First-principles data

formula & symmetry & case & theory & remark & result & experiment \\
\hline
VSnS$_2$Se$_2$ & P$\bar{3}$m1 & Bi$_{Sn}$, 1/4 substitution & DFT-LDA & - & density of states within about 0.4 eV of the Fermi level 0.504 states/eV per atom; spin polarisation near the Fermi level 45.69 %; net spin moment of the cell 3.719 μB; largest spin moment on one atom 0.994 μB & - \\
Er & P6$_3$/mmc & - & HSE & - & magnetic moment 3.8 μB/atom & saturation moment per atom 9 μB \\
TiCrC$_2$ & P6$_3$/mmc & V$_{Cr}^{0}$, supercell size: 32 atoms, reference: pure elements & PET-OMat-S (machine-learned potential) & - & formation energy 3.9 eV & - \\
Sr$_2$Ni$_2$As$_2$N(0 1 0) slab & C2/m & d$_{slab}$ = 5.9 Å & r²SCAN & - & work function 3.7 eV & - \\
ordered MoAs$_{0.5}$P$_{0.5}$ & Pmc2$_1$ & - & MACE-MPA-0 (machine-learned potential) & - & shear modulus (Hill average) 113.4 GPa; Young's modulus (Hill average) 287.4 GPa; highest zone-centre vibration of the computed cell 340.7 cm⁻¹; energy of mixing from MoAs and MoP in the Pnma structure 34.23 meV/atom; Poisson's ratio (Hill average) 0.268; longitudinal speed of sound in a polycrystal 6.661 km/s & - \\
TiMoNi$_4$Si$_9$ & Cm & - & OFR2 & - & density of states within about 0.4 eV of the Fermi level 0.398 states/eV per atom & - \\
Ni$_8$Ga$_2$Sb & - & (001)-oriented film, about 11 Å thick, orientation given in the ordered crystal's axes, with cobalt in place of the outermost nickel & HSE & doubtful & work function 4.3 eV & - \\
Zr$_4$TiAl$_3$ & Fmmm & - & r²SCAN & - & formation energy -0.4 eV/atom & - \\
ordered Ba$_{0.5}$Ca$_{0.5}$N$_2$ & C2 & Ca$_{Ba}^{0}$, supercell size: 24 atoms, reference: pure elements & PET-MAD-S 1.6 (machine-learned potential) & - & formation energy 0.3 eV & - \\
CsPSSe$_2$(1 1 0) slab & Immm & d$_{slab}$ = 5.7 Å & DFT-LDA & doubtful: it includes the strain energy of another functional's geometry & surface energy 0.1 J/m2 & - \\
MnFe$_3$Pt$_2$Al$_6$ & I4mm & - & PET-OMat-S (machine-learned potential) & - & formation energy -0.5 eV/atom & - \\
Ca2Rh3AgO8 & R3m & neutral O vacancy (next to 1 Ca, 3 O and 3 Rh), 56-atom cell, from the pure elements & r2SCAN+D3(BJ)-ATM & - & formation energy 3.4 eV & - \\
TiZn & P4/mmm & Ta$_{Ti}$, 1/16 substitution & vdW-DF3-opt1 & doubtful: it includes the strain energy of another functional's geometry & substitution energy 0.4 eV & - \\
YNbN$_2$(1 0 0) slab & Pnma & d$_{slab}$ = 11.2 Å & GGA-PBEsol & - & surface energy 2.8 J/m2 & - \\
SrAl$_4$Ga$_2$ & Pmm2 & - & optB88-vdW & doubtful: it includes the strain energy of another functional's geometry & energy of mixing from SrGa6 and SrAl6 in the P4/mmm structure -24.54 meV/atom & - \\
In$_2$Se$_3$S$_2$ & Cm & - & DFT-LDA & doubtful & hole mass (harmonic mean over directions) 0.381 m_e & - \\